DFT results

Within rev-vdW-DF2 with spin-orbit coupling, an antiparallel bilayer of PtS2 in AbC AcB stacking (at +4% biaxial strain, sites lettered from the bottom, anions in capitals) (remark: not checked against measurements) is found to have a mean electrostatic potential at the upper layer's atoms minus the lower's of 94.2 mV.